First-principles data

* H-covered Si(001)-2×1, gain peak (mostly the scissor of BH2 bonded to two Ge) in the infrared difference spectrum (after less before, reacting groups only, field normal to the surface, 20 cm-1 line width) of the step BH3(g) + H* → BH2* + H2(g) (at a surface Ge atom next to Ge), 2.4 nm² cell: r²SCAN+rVV10 (remark: the product may have lower forms) band position (harmonic approximation) 1087 cm⁻¹
* Q³ α-cristobalite SiO2(101) surface (4.9 SiOH nm⁻²), band of the O-C stretch of CH3 bonded to O (mixed with the skeletal bend at Hf bonded to five O; the 3rd highest in wavenumber of 3 such; one mode per cell) at the reacting site after the step O-H* + Hf(OMe)4 → O-Hf(OMe)3* + MeOH, cell area 1.6 nm²: PBEsol (remark: such values missed their lab check in r2SCAN+rVV10; the product may have lower forms) band position (harmonic approximation) 1066 cm⁻¹